Simulation summary

With DFT-HSE06, we obtain for TaSnSe2(11-20) surface (space group P63/mmc, #194) (5.1 Å slab) an electron work function of 4.7 eV. Calculations on a (101) film of Ba4CaZn (film thickness ~8 Å, plane indexed on the ordered lattice, Sr replacing the outermost Ba atoms) with DFT-PBEsol yield an electron work function of 2.5 eV. Calculations on Ba2Rh5Ge4 (space group Fmmm, #69) with r2SCAN+SOC yield a near-Fermi-level density of states (DOS, window half-width ≈ 0.4 eV) of 0.408 states/eV per atom. With DFT-PBEsol, we obtain for the (001) surface of Au3CuGa2 (space group Pmmn) (10.8 Å film) an electron work function of 4.6 eV.